Calculated properties

1. norsethite barium magnesium carbonate (R3̄c, no. 167), Cl-for-O substitution: r2SCAN with HSE06 band edges (remark: further charges may be stable) E(0/1+) - E_VBM 3.49 eV, E_CBM - E(0/1+) 2.78 eV, E(1−/0) - E_VBM 3.50 eV, E_CBM - E(1−/0) 2.77 eV